First-principles data

We ran DFT (r2SCAN) on the (001) surface of Mg2C3 in C2/m (ending in Mg over C) and found that its calculated Eg,surf is 1.86 eV.
When the (01-12) surface of LaInPO in R-3m (ending in In over P) is calculated with DFT (r2SCAN), the calculated Eg,surf is 1.25 eV.
When Ba2 O7 Si2 Zn1(001) in C2/c, monoclinic (a half-occupied layer of ZnO termination above O) is calculated with DFT (r2SCAN), the calculated Eg,surf is 3.91 eV.
We ran DFT (r2SCAN) on Li1 O2 Yb1(001) in I41/amd, tetragonal (O termination above LiYb) and found that its calculated Eg,surf is 0.26 eV.
We ran DFT (r2SCAN) on Cu3 Se1 Te3 V1(11-20) in R3m, rhombohedral (a half-occupied layer of Cu2Te2 termination above CuVTeSe) and found that its calculated Eg,surf is 0.55 eV.
When orthorhombic NaBF4(001) (F termination above NaBF2) is calculated with DFT (r2SCAN), the calculated Eg,surf is 8.95 eV.
We ran r²SCAN+rVV10 on the (010) surface of AgMg2InSe4 in Cm (ending in AgMg2InSe4 over AgMg2InSe4) and found that its calculated Eg,surf is 0.59 eV.
We ran r²SCAN+U on O6 Ti2 V1(101) in P42/mnm, tetragonal (a half-occupied layer of V termination above O) and found that its calculated Eg,surf is 0.74 eV.
We ran r²SCAN+U on orthorhombic SmCoO3(010) (a half-occupied layer of Co termination above O) (remark: 4f levels left out) and found that its calculated Eg,surf is 1.41 eV.
When Ca1 O7 V3(201) in Pnma, orthorhombic (O (out of VO) termination above O, CaO2, CaVO2, V (out of VO) and 2 O) is calculated with r²SCAN+U, the calculated Eg,surf is 1.50 eV.
We ran r²SCAN+rVV10 on Ag1 In3 P2 Te2(114) in P-4m2, tetragonal (In termination above PTe) and found that its calculated Eg,surf is 0.33 eV.
When the (001) surface of Rb2AgAsS4 in P-1 (ending in Ag over 2 S) is calculated with r²SCAN+rVV10, the calculated Eg,surf is 1.88 eV.
When the (20-1) surface of Sr2Ti6O13 in C2/m (ending in O over O and Sr) is calculated with r²SCAN+U, the calculated Eg,surf is 0.80 eV.
We ran r²SCAN+rVV10 on Ga2 Mn1 Se4(101) in P-42m, tetragonal (a half-occupied layer of GaSe2 termination above Se) and found that its calculated Eg,surf is 0.86 eV.
When Ga1 Li1 O2(010) in Pna21, orthorhombic (Ga1 Li1 O2 termination above Ga1 Li1 O2) is calculated with DFT (r2SCAN), the calculated Eg,surf is 3.37 eV.
We ran r²SCAN+U on the (100) surface of NiV2O6·4H2O in C2/c (ending in O over VH) and found that its calculated Eg,surf is 2.83 eV.